detailed balance with unit sticking on RPBE//rev-vdW-DF2 gives CH3CH(CH3)NCCH2 adsorbed on Ni/Si-terminated NiSi(010) (axes b < a < c) (remark: the same calculation in rev-vdW-DF2 missed its lab check on binding energies) a base-10 logarithm of the desorption rate constant in s⁻¹ at 200 °C of 4.4, a base-10 logarithm of the desorption rate constant in s⁻¹ at 300 °C of 7.0 and a base-10 logarithm of the desorption rate constant in s⁻¹ at 400 °C of 8.8.